When the aqueous cleavage of the Si-Cl bond of Si(SiH3)3-Cl (a cluster model of silicon after a halogen's etch) by F⁻ (2 further explicit waters, etchant at 1 mol/L, associative path) is calculated with ωB97M-V/SMD//B3LYP-D4 (remark: this method missed its lab check; no saddle was found, so a constrained structure stands in for it), the electronic energy of the second transition state relative to the separated reactants (Si-Cl breaks) is -100.1 kJ/mol.
When one impact of a neutral 25 eV H atom on uncovered Ru(0001) substrate (perpendicular impact on a slab at 0 K, lateral offsets of 0.77 Å from an uppermost Ru and 1.30 Å from Ru lying 2.0 Å below the top, depth positive below the highest host atom) is calculated with r2SCAN molecular dynamics (remark: one trajectory, not a mean; leaves out the loss to the electrons, which may be larger), the kinetic energy of the slab (at 5.7 fs) is 0.20 eV, the kinetic energy of the slab (at 6.6 fs) is 0.21 eV, the kinetic energy of the slab (at 7.7 fs) is 0.40 eV, the kinetic energy of the slab (at 7.8 fs) is 0.52 eV, the kinetic energy of the slab (at 9.8 fs) is 0.95 eV and the kinetic energy of the slab (at 11.7 fs) is 1.01 eV.
When the gas-phase dissociative electron attachment e⁻ + P(SMe)3 → P(SMe)2⁻ + SMe is calculated with ωB97M-V//ωB97X-D3(BJ) (remark: not checked against measurements), the thermochemical threshold energy at 0 K is 0.92 eV.
When the gas-phase reaction ZrCl3(OAc) → ZrCl3 + OAc is calculated with CCSD(T)//PBE0-D3(BJ) (remark: not checked against measurements; the program warned about an electronic state), the bond dissociation enthalpy at 298 K is 521.6 kJ/mol.
When the formation of [Cu(NH2OH)3]⁺ from [Cu(NH2OH)2(H2O)]⁺ and NH2OH in aqueous solution with release of H2O (ligand, in any protonation state: hydroxylamine) is calculated with DLPNO-CCSD(T)/CBS//B3LYP-D4 plus ωB97M-V/SMD solvation with no outer waters (remark: the same calculation in ωB97M-V/SMD missed its lab check; the method's mean absolute error on like measurements is 9.5 log units), the log10 of the binding constant at 25 °C is -0.1.
When Ta at the Si position in zinc blende Si0.5Ge0.5 [F-43m] (an ordered alloy, charge 0, spin 1/2, about D2d symmetry, nucleus: Ta with 4 Ge at 2.53 Å, part of the defect and with the most spin) is calculated with HSE06 hybrid DFT (remark: transition-metal guests' couplings missed their lab check; much of the isotropic part may be the PAW potential's error; the PAW potential made test molecules' isotropic parts too large; the orbital term is left out, and may be large; the isotropic part lacks core polarization; in a test radical the isotropic part was over 25% off the all-electron value), the principal ¹⁸¹Ta hyperfine value (smallest in size) is -65.7 MHz, the principal ¹⁸¹Ta hyperfine value (middle in size) is -65.7 MHz and the principal ¹⁸¹Ta hyperfine value (largest in size) is -207 MHz.
We ran PBE0-D3(BJ)/SMD//B3LYP-D4 on the aqueous cleavage of the Ti-N bond of Ti(NH2)3-NHTi(NH2)3 (a cluster model of a nitrogen-rich nitride of Ti) by HF2⁻ (3 additional explicit H₂O, etchant at 1 mol L⁻¹, path starting with binding of the new group at the metal center) (remark: this method missed its lab check; the change with temperature is unreliable; rough, as its top isn't a saddle; the metal has fewer neighbors than in many solids, so may react far more easily than its film; the metal may hold too few waters; ωB97M-V's barriers on metals are below measured ones; forms with a further bridge, which can be much lower, were left out) and found that its log10 of the Eyring rate per bond in s⁻¹ (80 °C, 1 mol/L of etchant) is 7.2.
We ran r2SCAN meta-GGA on interstitial O near the interface of amorphous Al2O3 on amorphous In3GaZn2O8 (5.6 Å into the amorphous Al2O3 from interface 1, bonded to 1 Al + 1 O at charge 0, bonded to 3 Al at charge -2) (remark: one site in one model; the defect moves or rebonds away from this site; its depth differs with its charge; the same calculation in HSE06 missed its lab check) and found that its effective correlation energy U (charge -1) is 0.11 eV.
We ran HISS on substitutional gallium (Ga_Hf) near the interface in an amorphous HfO2-on-InGaZn4O7 stack, both layers amorphous (at a depth of 1.2 Å in amorphous HfO2 from interface 2, 6-fold coordinated by O) (remark: one site in one model; shallow levels aren't counted) and found that its stable charge with the Fermi level at the VBM of amorphous InGaZn4O7 is 1 e and its stable charge with the Fermi level at the CBM of amorphous InGaZn4O7 is -1 e.
We ran r2SCAN meta-GGA on Mg/Zr co-doped rocksalt AlN with 12.5% Mg and 12.5% Zr on the cation sites (zero external stress, random alloy modelled by one Al36Mg6Zr6N48 SQS) (remark: the same calculation in r2SCAN+rVV10 missed its lab check) and found that its energy relative to the wurtzite phase is 200.0 meV per formula unit.
When an ordered monolayer of the carboxylic acid C8H8O2 (R-COOH → RCOO* + H*, R = benzyl, H* on a surface anion) on unpassivated (110) face of rutile-structured TiO2 (molecular coverage 3.49 nm⁻², 2 per periodic cell) is calculated with optB88-vdW on rev-vdW-DF2 geometries (remark: not checked against measurements; sensitive to the slab's thickness), the reaction energy per molecule (from the uncoated surface and the gas, negative if favourable) is -2.30 eV.
We ran PBEsol on HSE06 geometries on a defect pair of N at the O position and Ge at the Al position in alpha-Al2O3 [R-3c] (charge -1, spin 1/2, about C1 symmetry, nucleus: Ge with 1 N at 1.79 Å and 4 O at 1.98 to 2.21 Å, part of the defect and with the most spin) (remark: this charge is never the stable one) and found that its quadrupole coupling eQVzz/h of ⁷³Ge is 98.5 MHz and its net spin on the atom (in its Voronoi cell) is 0.390 electrons.
When a Zn atom (bonded to 3 O; to 4 O without the defect; 2.01 Å from the defect) at an O vacancy (charge 0; the missing O was bonded to 2 In and 1 Zn; nearest metals In at 1.7 Å, In at 1.9 Å, Zn at 2.0 Å, Zn at 2.9 Å and Ga at 3.6 Å) in amorphous In-Ga-Zn oxide (In:Ga:Zn = 2:1:2) is calculated with r2SCAN meta-GGA (remark: not checked against measurements; a learned potential made the glass; with the core hole its sign may differ), the initial-state Zn 1s binding-energy shift (relative to its element's mean in the defect-free film) is 0.69 eV and the initial-state Zn 1s binding-energy shift (relative to the same atom without the defect) is 0.86 eV.
When Ge on Al's site next to interstitial H in wurtzite AlN [P63mc] (charge -1, spin 1/2, about Cs symmetry, nucleus: Al with 4 N at 1.87 to 1.90 Å, 6.23 Å from the atom with the most spin, mean of 2 alike) is calculated with HSE06 hybrid DFT (remark: this charge is never the stable one; rough, as it's sensitive to the k-mesh; the isotropic part lacks core polarization), the isotropic ²⁷Al hyperfine coupling a is 7.44 MHz and the axial ²⁷Al hyperfine coupling b (A∥ = a + 2b) is 0.14 MHz.
We ran r2SCAN on r2SCAN+rVV10 geometries on a C atom (in C8H17FeN2; bonded to 3 H and C; C-C 1.50 Å) of the adsorbed product of the step O-H* + Fe(iPr-amd)2 → O-Fe(iPr-amd)* + HiPr-amd (iPr-amd = N,N'-diisopropylacetamidinato) on α-cristobalite SiO2(101) slab with single (Q3) silanols at a coverage of 4.9 nm⁻² (areal coverage of 0.61 per square nanometer) (remark: the product may have lower forms) and found that its Bader charge of C (ground state) is -0.03 e.
When zinc blende GaN with Be on 8.33% of the cation sites and Ti on 8.33% of the cation sites (stress-free, one quasi-random Ga40Be4Ti4N48 cell) is calculated with HSE06 on r2SCAN+rVV10 geometries (remark: not checked against measurements), the highest filled level relative to the wurtzite phase's (aligned at the anions) is -0.19 eV and the lowest empty level relative to the wurtzite phase's (aligned at the anions) is 0.23 eV.
When wz-AlN:Be,Ti with 4.17% Be and 4.17% Ti as percentages of all cation sites (fully relaxed, single Al44Be2Ti2N48 SQS, single domain) is calculated with r2SCAN+rVV10 (remark: not checked against measurements), the elastic constant C11 is 395 GPa, the elastic constant C12 is 140 GPa, the elastic constant C13 is 112 GPa, the elastic constant C33 is 362 GPa and the elastic constant C44 is 119 GPa.
We ran rev-vdW-DF2 on the reaction Ti(cyclo[CCHCHCHCH])Cl3* → TiCl3* + cyclo[CCHCHCHCH]* on Si-terminated C49-TiSi2(021) (axes a < c < b) (remark: the saddle has no imaginary mode on a rigid slab; a much lower path may exist; DFT didn't follow the whole path) and found that its Ti-C distance in the transition state (breaking bond) is 2.37 Å, its net Bader charge on the adsorbate in the transition state is -1.22 e and its zero-point correction to the forward barrier is -0.07 eV.
We ran RPBE-D3//r2SCAN+rVV10 on Ti(OiPr)4 adsorbed on hydroxylated bixbyite In2O3(111), with 3.4 bridging OH per nm² (coverage 0.56 × 10¹⁴ cm⁻², molecular state) (remark: not checked against measurements) and found that its adsorption energy (negative if bound) is -1.62 eV.
When an N atom (in C6H18N3Ti; bonded to 2 C and Ti; one of 2 alike) of the adsorbed product of the step Ti(NMe2)4 → Ti(NMe2)3* + NMe2* on bare Si(100), with buckled dimers (p(2×2)) (coverage 0.85 per nm²) is calculated with r2SCAN on r2SCAN+rVV10 geometries (remark: the product may have lower forms), the Bader charge of N (ground state) is -1.24 e, the Bader charge of N (with the core hole, counting its charge) is -1.19 e, the adsorbate's gain of Bader electrons with the core hole (which overstates the charge transfer) is 0.41 and the range of the initial-state N 1s shifts over the like atoms (highest less lowest) is 0.11 eV.
We ran r2SCAN on HSE06 geometries on Fe on Ga's site next to Mg on Ga's site in beta-Ga2O3 [C2/m] (charge +1, spin 3/2, on the Ga site with 6 O at a mean 2.00 Å and the Ga site with 6 O at a mean 2.00 Å, about C1 symmetry, nucleus: O with 1 Fe at 1.91 Å and 3 Ga at 1.92 to 2.20 Å, 1.91 Å from the atom with the most spin) (remark: the ground state is unsure; in a test radical the isotropic part was over 25% off the all-electron value) and found that its isotropic ¹⁷O hyperfine coupling a is -1.65 MHz and its axial ¹⁷O hyperfine coupling b (A∥ = a + 2b) is 3.46 MHz.
We ran r2SCAN meta-GGA on O hopping between interstitial positions in NbB2 [P6/mmm] (highest-energy TS for 3D migration, O coordination: 2 B + 3 Nb) (remark: the real crystal is probably full of vacancies, unlike this ideal one; rough, from a coarse k-mesh) and found that its relaxation volume is 10.4 Å³.
When a Zn atom (bonded to 4 O; 2.70 Å from the defect) at an O vacancy holding one H (charge -1; as H on metal; the missing O was bonded to 3 In; nearest metals In at 1.7 Å, In at 1.9 Å, In at 2.3 Å, Zn at 3.0 Å and In at 3.8 Å) in amorphous indium zinc oxide with an atomic In:Zn ratio of 5:1 is calculated with r2SCAN meta-GGA (remark: such values missed their lab check; a learned potential made the glass; it may ionize in a larger cell; metals trap two of the electrons, and in HSE06 such forms are almost never as stable as charge +1), the quadrupole coupling C_Q of ⁶⁷Zn is -22.5 MHz and the field-gradient asymmetry η is 0.27.
We ran rev-vdW-DF2 on the reaction SiH3CH3* → SiH2CH3* + H* on Si-terminated TaSi2(10-12) precovered with 3.9 N(CH3)2 per nm² (A = 1.53 nm²) (remark: this method missed its lab check on clean surfaces' barriers; the surface itself rearranges; the layer rearranges into a higher form than its reference, and a lower one may exist; getting through the layer probably has a higher barrier) and found that its reverse activation barrier from the separately adsorbed products is 0.93 eV, its energy of the transition state relative to the gas-phase reactant is -0.23 eV and its energy of the transition state less that on the clean surface, both relative to the gas is 0.53 eV.